Computed values

At the DFT-r2SCAN level, Mo_Al near the a-Al2O3/a-InGaZnO4 interface (0.6 Å into the amorphous Al2O3 from interface 2, at a site bonded to 4 O, Fermi level at the VBM of amorphous InGaZnO4, against bcc Mo and fcc Al) (remark: one site in one model; includes a wider rearrangement of the stack; not converged with the cell's size; not checked against measurements) shows a formation energy (charge +2) of 0.78 eV.

According to transition-state theory on HSE06-D3(BJ)//r2SCAN+rVV10 with a ωB97M-V cluster correction, the reaction O-Al(iBu)2* + H2O → O-Al(iBu)(OH)* + isobutane (co-reactant's ligand exchange; following O-H* + Al(iBu)3 → O-Al(iBu)2* + isobutane; the grafted Al is bonded to one O and one OH of the surface) on α-cristobalite SiO2(101) at a hydroxyl coverage of 4.9 nm⁻² (one OH per silanol Si) (1.63 nm² surface cell) (remark: r2SCAN+rVV10 missed its lab check on barriers) has a log10 of the rate of crossing the barrier in s⁻¹ (from the gas at 1 Torr, per free site, 200 °C) of 2.5, a log10 of the rate of crossing the barrier in s⁻¹ (from the gas at 1 Torr, per free site, 300 °C) of 2.4, a log10 of the rate of crossing the barrier in s⁻¹ (from the gas at 1 Torr, per free site, 400 °C) of 2.2, a log10 of the rate constant of crossing the barrier in s⁻¹ (from the adsorbed state, 100 °C) of 2.6, a log10 of the rate constant of crossing the barrier in s⁻¹ (from the adsorbed state, 200 °C) of 4.7 and a log10 of the rate constant of crossing the barrier in s⁻¹ (from the adsorbed state, 300 °C) of 6.0.

At the DFT-HSE06 level, a vacancy of Al next to interstitial H in theta-Al2O3 [C2/m] (charge +1, spin 3/2, on the Al site with 4 O at a mean 1.77 Å, about Cs symmetry, nucleus: O with 2 Al at 1.91 Å, with the most spin) shows an isotropic ¹⁷O hyperfine coupling a of -15.5 MHz, an axial ¹⁷O hyperfine coupling b (A∥ = a + 2b) of -44.4 MHz, a quadrupole coupling eQVzz/h of ¹⁷O of -15.6 MHz, a field-gradient asymmetry η of 0.21, a net spin on the atom (in its Voronoi cell) of 0.917 electrons and a net s spin on the atom (in its PAW sphere) of 0.013 electrons.

According to DFT-HSE06, a Ge DB (three Ge back bonds) with the DB atom replaced by P near the GeO2/Ge(001) interface (1.4 Å from interface 2 on the Ge side) (remark: one site in one model; shallow levels aren't counted) has a stable charge across the gap of Ge of 0.00 e.

According to DFT-HSE06, a defect pair of P at the Si position and a vacancy on the Si sublattice in 3C-carborundum [F-43m] (3C polytype, charge -1, spin 1, about Cs symmetry, nucleus: C with 3 Si at 1.82 to 1.83 Å, 3.32 Å from the atom with the most spin) has an isotropic ¹³C hyperfine coupling a of 65.3 MHz, an axial ¹³C hyperfine coupling b (A∥ = a + 2b) of 22.5 MHz, a net spin on the atom (in its Voronoi cell) of 0.516 electrons, a net s spin on the atom (in its PAW sphere) of 0.027 electrons and a net p spin on the atom (in its PAW sphere) of 0.259 electrons.

According to PBEsol at r2SCAN's lattice, Si on Ga's site next to Zn on Ga's site in β-Ga2O3 [C2/m] (charge 0, at a 4-fold site of Ga, C1 symmetry, local vibrational mode: the 3rd highest of 4, mainly a stretch of O-Si) (remark: its lab check passed, but had no case like this; may lie within the host's longitudinal optical band) has a harmonic wavenumber of 834 cm-1.

At the rev-vdW-DF2 level, an ordered monolayer of the phosphonic acid C2H7O3P (R-PO(OH)2 → RPO3H* + H*, R = ethyl, H* on a surface anion) on pristine (110) surface of rutile TiO2 (molecular coverage 2.61 nm⁻², 1 per periodic cell) (remark: this kind of calculation missed its lab check; sensitive to the slab's thickness) shows a monolayer thickness (from the uncoated surface's top atom to the molecules', not counting H) of 3.8 Å.

At the r2SCAN-D4//ωB97X-D3(BJ) level, the reactant complex (RC) for WBr5 + CH3CH(CH3)OH → W(CH3CH(CH3)O)Br4 + HBr (protolysis, gas phase) (in the doublet electronic state) (remark: not checked against measurements; strong spin-orbit coupling is left out) shows an enthalpy at 298 K relative to the separated reactants of -78.7 kJ/mol.

At the DFT-r2SCAN level, Be_i diffusion in titanium (Ti) [P6_3/mmc] (remark: not checked against measurements) shows a solution energy at the highest saddle (against bulk Be) of 2.17 eV.

According to ωB97M-V/SMD//B3LYP-D4 with 12 explicit outer waters, the solution equilibrium [Ge(HPO4)(OH)4]^2- + H3PO4 <=> [Ge(HPO4)(H2PO4)(OH)3(H2O)]^2- with water as the solvent (ligand, in any protonation state: phosphate) (remark: not checked against measurements, and ωB97M-V/SMD's mean absolute error on binding constants is 2.5 log units) has a log10 of the equilibrium constant at 25 °C of 6.3 and a standard Gibbs energy of reaction at 25 °C of -36.1 kJ/mol.

At the harmonic transition-state theory on optB88-vdW//rev-vdW-DF2 level, the step N2H4* → NH2NH* + H* on TMM-precovered Ru(0001) (2.9 TMM/nm²) (1.02 nm² cell, tmm: trimethylenemethane) (remark: the same calculation in rev-vdW-DF2 missed its lab check on clean surfaces' barriers) shows a log10 of the forward rate constant in s⁻¹ (200 °C) of 8.3, a log10 of the forward rate constant in s⁻¹ (300 °C) of 9.3, a log10 of the forward rate constant in s⁻¹ (400 °C) of 10.1 and a log10 of the backward rate constant in s⁻¹ (300 °C, per site at unit coverages) of 2.7.

According to DFT-r2SCAN, an O vacancy near the interface of SiO2 on both polar faces of 4H-SiC (5.2 Å into the amorphous SiO2 from interface 1, the Si face, (0001), of 4H-SiC against SiO2, total charge 0, reaction: Si-Si + a free H atom → Si• + H-Si, or a bridge of H) (remark: one path at one site in one model; more than one step, with one saddle converged; not checked against measurements) has a reverse barrier of 1.96 eV.

According to r2SCAN+rVV10//rev-vdW-DF2, the reaction Rh(cyclo[CH2CH2CHCHCH2CHCHCH])(Cp)* → Rh(Cp)* + cyclo[CH2CH2CHCHCH2CHCHCH]* on Rh(100) (remark: this method puts whole depositions too far uphill; an adsorbate's ring lies on the surface, and has nearly left its metal) has a reaction energy (each species adsorbed separately) of -0.44 eV.

At the r2SCAN+rVV10 level, Re_5 cluster on the clean GaN(10-10) surface (lowest-energy non-flat-lying structure) shows a shortest Re-Re distance within the cluster of 2.26 Å, a shortest distance to a surface N atom of 1.94 Å, a net Bader charge on the cluster of 1.01 e, a net Hirshfeld spin moment on the cluster of 0.9 μB and an adhesion energy against the free cluster frozen in this shape (positive if bound) of 10.80 eV.

According to HSE06 ΔSCF on r2SCAN geometries, vanadium at the Ge position in rutile germanium oxide (charge +1, atom: Ge with 6 O at 1.86 to 1.92 Å, 2.9 Å from the defect) (remark: such values missed their lab check) has a core-level Ge 2p binding-energy shift (relative to the perfect crystal) of 0.43 eV.

According to LC-ωPBE-D3(BJ)/SMD//B3LYP-D4, the aqueous cleavage of the Si-C bond of SiH-CH2 at a corner of the cage Si4(CH2)6, whose other corners bear H (a cluster model of SiC) by acid hydrolysis with H3O⁺ (dissociative mechanism, 3 additional explicit waters, etchant concentration 1 mol/L) (remark: this method missed its lab check; no saddle was found, so a constrained structure stands in for it; in ωB97M-V/SMD it lies below a neighboring minimum, so is no barrier from that side; probably too high, as the hydronium must stay beside the bond) has a Gibbs energy of the third transition state relative to the separated reactants (Si-O forms and H transfer, 25 °C) of 178.6 kJ/mol.